Computed values

We ran rVV10 on PtSe6Br2 (P-1) and found that its ΔH$_{f}$ is -0.2 eV atom⁻¹.
When AgSnSb (F-43m) (+2.25% uniaxial strain along [001], other dimensions held) is calculated with PET-OMat-S+D3(BJ) (machine-learned potential), the lowest zone-center optical phonon frequency (negative if imaginary) is 54.61 cm⁻¹.
We ran r2SCAN+SOC on BaGeS$_{2}$ (Pm, monoclinic) (remark: doubtful: it includes the strain energy of another functional's geometry) and found that its ΔH$_{f}$ is -1.4 eV atom⁻¹.
When Te$_{3}$Ti$_{2}$ (R$\bar{3}$m, rhombohedral) is calculated with rVV10, the lowest zone-center optical phonon frequency (negative if imaginary) is 51.88 cm⁻¹.
We ran DFT-PBEsol on MnCoZn4 (P4/mmm) (remark: without LO-TO splitting) and found that its ω$_{max}$(Γ) is 262 cm⁻¹.
We ran DD-r2SCANH on F$_{2}$O (I4$_{1}$/amd, tetragonal) (pressurized to 0.5 GPa) and found that its calculated smallest direct gap is 11.88 eV.
When ScAuAg (I4mm) (-1% uniaxial strain along [110]) is calculated with DFT-PBEsol, the lowest zone-center optical phonon frequency (negative if imaginary) is 113.5 cm⁻¹.
We ran DFT (r2SCAN) on InNi$_{6}$Sb (P$\bar{6}$m2, hexagonal) and found that its crystallographic density D$_{x}$ is 9.753 g/cm3, its average nearest-neighbor distance ⟨d$_{NN}$⟩ is 2.538 Å, its lattice parameter a is 5.246 Å, its unit cell dimension c is 4.205 Å, its average distance from In to its 12 nearest neighbors is 2.630 Å and its average distance from Sb to its 12 nearest neighbors is 2.624 Å.
When ordered Mg$_{0.5}$Cd$_{0.5}$S$_{0.75}$Se$_{0.25}$ (P3m1, trigonal) is calculated with DFT (r2SCAN), the effective mass of electrons is 0.20 mₑ.
When Hf4InB2P (P-6m2) is calculated with hybrid DFT (HSE06), the V/N is 18 Å3/atom.
We ran SevenNet-l3i5 (machine-learned potential) on Bi$_{2}$FLuO$_{4}$ (C2/m, monoclinic) and found that its ΔH$_{f}$ is -2.2 eV atom⁻¹.
When Mg2Cu2Al (Immm) is calculated with DFT-PBEsol, the ΔH$_{f}$ is -0.1 eV atom⁻¹.
When H$_{6}$LuOs (R$\bar{3}$m, rhombohedral) is calculated with hybrid DFT (HSE06) (remark: doubtful: the result may have an error that comes from the set-up or the analysis), the largest local magnetic moment (spin contribution) is 0.447 μ_B.
When InTa$_{7}$ (Fm$\bar{3}$m, cubic) is calculated with PET-MAD-S 1.6 (machine-learned potential) (remark: doubtful: the cell is unstable against strain in DFT), the stiffness matrix element C11 is 124.9 GPa, the stiffness matrix element C12 is 179.5 GPa and the stiffness matrix element C44 is 59.85 GPa.
We ran r2SCAN+D3(BJ) on 2H-Se$_{2}$Ta (P6$_{3}$/mmc, hexagonal) (+3.38% shear deformation between [1$\bar{1}$00] and [0001]) and found that its average nearest-neighbor distance ⟨d$_{NN}$⟩ is 2.588 Å, its minimum first-shell coordination distance d$_{min}$ of Se is 2.588 Å and its longest Se bond length in the first coordination shell is 2.595 Å.
We ran evGW0@r2SCAN on O$_{11}$Sc$_{2}$Si$_{4}$ (P$\bar{1}$, triclinic) (same cell size and shape as Al$_{2}$Si$_{4}$O$_{11}$) and found that its calculated band gap E$_{g}$ is 7.8 eV.
We ran DFT-PBEsol on MgZr2Rh (P4mm) and found that its lowest zone-center optical phonon frequency (negative if imaginary) is 128.1 cm⁻¹.
When AuO$_{2}$Sc (R$\bar{3}$m, rhombohedral) is calculated with hybrid DFT (HSE06), the calculated smallest direct gap is 3.015 eV.
When Sn2S2SeTe (P3m1) (+0.5% uniaxial strain along [1-100]) is calculated with HSE06+D3(BJ), the V/N is 24 Å3/atom.
When CaO$_{6}$TeZr (P312, trigonal) is calculated with hybrid DFT (HSE06), the calculated smallest direct gap is 4.732 eV.
When Hf$_{2}$Li$_{3}$Se$_{6}$Zr (P$\bar{3}$1m, trigonal) is calculated with PET-OMAD-S (machine-learned potential), the speed of sound (shear waves, polycrystal) is 2.280 km/s and the Debye temperature derived from elastic moduli is 280.7 K.
When Co$_{4}$Rh (I4/m, tetragonal) ((001) biaxial strain, ε = +1%) is calculated with WC, the magnetization M is 1.5 μB per atom.
When PtSe$_{8}$SnZr$_{2}$ (P3m1, trigonal) is calculated with TM (remark: doubtful: it includes the strain energy of another functional's geometry), the ΔH$_{f}$ is -0.9 eV atom⁻¹.
When FeO$_{3}$Ru (Amm2, orthorhombic) is calculated with SevenNet-0 (machine-learned potential) (remark: not the ground state; doubtful: it relaxed to a cell whose proportions differ from the given one's by over 8%), the bulk modulus K is 124 GPa.